Simulation summary

crystal, space group, system, functional, remark, result, lab value
AuAlTiSe₄, I4̄, -, SevenNet-l3i5+D3(BJ) (machine-learned potential), -, minimum optical phonon frequency ω_min at the Γ point (imaginary modes negative) 20.71 1/cm, -
RuCu₄Au₄, I4/mmm, -, DFT-PBEsol, -, average volume per atom 14 Å³ per atom, -
bismuth tungstate (Bi₂WO₆), C2/m, -1.5% uniaxial deformation along [010], B1WC, -, theoretical bandgap 3.1 eV, -
Ba₂CaAs₂, Cmc2₁, -, PET-OMat-S (machine-learned potential), -, incompressibility 30 GPa, -
Ni₂In, Cmcm, "+3% strain along [100], no Poisson relaxation", r²SCAN-L, -, N(E) within ~0.2 eV of EF 0.744 states/eV per atom, -
BaTiS4, C2/c, +1% biaxial strain in the (100) plane, DFT-PBEsol, -, total energy per atom referenced to zero strain 1.151 meV per atom; mean biaxial stress (tension positive) 0.743 GPa, -
IrNi₆AgAl₈, Cmmm, -, DFT-r2SCAN, doubtful: it includes the strain energy of another functional's geometry, formation energy from the elements -0.6 eV atom⁻¹, -
TiIn2AlO6, R3, -, DFT-r2SCAN, -, density ρ 6.072 g cm⁻³; mean nearest-neighbor separation 1.978 angstrom; lattice parameter along the a axis 5.254 angstrom; unit cell dimension c 13.74 angstrom; average distance from the Ti site to its 6 nearest neighbors 2.059 angstrom, -
NaAuS₂, C2/m, -, DFT-HSE06, -, theoretical minimum direct energy gap 2.121 eV, -
Sr₂Au₃Ag₄, Fmmm, "+1.5% strain along [001], no Poisson relaxation", optB88-vdW, -, N(E) within ~0.2 eV of EF 0.343 states/eV per atom, -
TaNbReS6, Cm, -, DFT (LDA), -, average volume per atom 18 Å³ per atom, -
Cu₃AsS₄, P4̄3m, -, DFT-r2SCAN, -, lattice parameter along the a axis 5.258 angstrom; density ρ 4.498 g cm⁻³; mean nearest-neighbor separation 2.274 angstrom; minimum distance from As to its nearest neighbors 2.297 angstrom; longest As bond length in the first coordination shell 2.297 angstrom, "Cu3AsS4 (enargite, Pmn21): density 4.37 g/cm³"
WCo₃, P6̄m2, -, DFT-PBEsol, -, N(E) within ~0.2 eV of EF 1.132 states/eV per atom; mean Fermi velocity ⟨vF⟩ 2.770 10⁵ m/s; spin polarization ratio near the Fermi energy -25.07 %; max. atomic spin moment ms 1.648 Bohr magnetons; M_orb for the most magnetic atomic species 0.085 Bohr magnetons, -
V₆AlSn, P3̄, -, DFT-r2SCAN, -, N(E) within ~0.4 eV of EF 1.217 states/eV per atom; relative energy vs. Pm3̄ ordering -21.51 meV per atom, -
SiGe₄, R3̄m, ε_biax = -1% in the (112̄0) plane, MACE-MPA-0 (machine-learned potential), -, average volume per atom 22 Å³ per atom, -
davemaoite (calcium metasilicate), Pm3̄m, -1.5% uniaxial deformation along [001], DFT-r2SCAN, -, "harmonic average of the effective mass of holes over crystal directions 0.891 m₀; total energy per atom referenced to zero strain 2.034 meV per atom; σ (uniaxial, tension positive) -4.576 GPa", -